r2SCAN+rVV10 gives a surface Zn atom (bonded to 3 O, and to N of the adsorbate; 0.1 Å above the adsorbate-free surface's top heavy atom; one of 2 alike) beside the adsorbed product of the step ZrCp(NMe2)3 → Zr(C5H5)(NMe2)2* + NMe2* on bare wurtzite ZnO(10-10) (coverage 0.75 per nm²) (remark: the product may have lower forms) a distance from Zn to its nearest bonded O neighbour of 1.93 Å, a Zn-O bond length (max) of 2.05 Å and a length of the Zn-N bond to the adsorbed species of 2.06 Å. LAK on r2SCAN geometries predicts that an O atom (bonded to 3 Ga at 1.83 to 2.18 Å) in Ga2O3 (amorphous) (pristine, quenched model 8) (remark: such values missed their lab check; a learned potential made the glass) has a ¹⁷O quadrupole coupling C_Q (eQV_zz/h) of 5.58 MHz. r2SCAN+rVV10 gives the reaction Zr(Me2amd)2* + 2 F* → Zr vacancy + ZrF2(Me2amd)2(g) (Me2amd = N,N'-dimethylacetamidinate) at a top Zr atom (originally bonded to 6 F; already out on the surface, 6.4 Å from its lattice site) on F-terminated m-ZrO2(-111) (18.0 F nm⁻²) (rebuilt surface geometry, in-plane cell area 1.33 nm²) (remark: not checked against measurements; includes a rearrangement of the surface; the last uptake includes an O atom's return to its site; the surface has many rebuilt forms, and lower ones may exist; the surface is metastable, as it has a lower form) an E_des of the etch product of 3.93 eV. HSE06 ΔSCF on r2SCAN+rVV10 geometries predicts that a C atom (in C4H13N2OSn; bonded to 3 H and N; one of 4 alike) of the adsorbed product of the step O-Sn(NMe2)3* + H2O → O-Sn(NMe2)2(OH)* + HNMe2 (earlier: Sn(NMe2)4 binds at O-H and loses NMe2 as HNMe2) on hydroxylated cubic bixbyite In2O3(111) (3.4 bridging OH/nm²) (0.56 nm⁻² coverage) (remark: not checked against measurements; the product may have lower forms) has a C 1s core-level shift relative to C bonded to 3 H and N in gas-phase Sn(NMe2)4 of -1.23 eV. DD-r2SCAN gives C(O) in ferroelectric orthorhombic hafnium dioxide (O site in a shell of 4 Hf, mean radius 2.18 Å, charge states +5 and +4 with net moments of 1 μB and 0 μB respectively) (remark: it has rearranged away from the named sites; one charge is never the lowest (negative U); an unsure charge correction; a lower structure may be missing; such barriers missed their lab check, and real ones can be far lower) a classical thermal barrier for electron capture from the 1D configuration-coordinate model, starting charge state +5 of 2.28 eV, a Marcus barrier for electron capture in charge state +5 of 1.51 eV, a classical barrier to hole trapping by the defect in charge state +4, from configuration-coordinate curves of 0.03 eV and a Marcus-theory energy barrier to hole capture, initial charge +4 of 0.02 eV. RPBE//rev-vdW-DF2 predicts that HCHO adsorbed on Rh(111) precovered with 2.5 Me-amd per nm² (1.57 nm² cell, Me-amd: N,N'-dimethylacetamidinate) (remark: the same calculation in rev-vdW-DF2 missed its lab check on clean surfaces; the clean surface's cell may differ in width) has an E_ads − E_ads(clean surface), positive if weaker of 0.13 eV. DLPNO-CCSD(T)/CBS//B3LYP-D4 plus ωB97M-V/SMD solvation predicts that the aqueous cleavage of the Si-Si bond of Si(SiH3)F2-SiH3 (a cluster model of silicon) by F⁻ (no further explicit waters, etchant at 1 mol/L, associative path) (remark: this method missed its lab check; with so few waters the separated reactants lie too high, so the etchant seems too reactive) has a free energy of the pre-reaction complex with respect to the isolated reactants at 25 °C of 16.5 kJ mol⁻¹, a Gibbs free energy of the intermediate (adduct) relative to the separated reactants at 25 °C of -89.5 kJ mol⁻¹ and a ΔG(separated reactants → product complex) at 25 °C of -29.9 kJ mol⁻¹. rev-vdW-DF2 gives solid Y(C9H15O2)3(bipy) (C9H15O2 has SMILES CC(C)C(=O)C=C([O-])C(C)C) (hypothetical molecular crystal, P-1, primitive cell containing 4 f.u., structure prototype: the Er analog) a ρ_calc of 1.261 g/cc.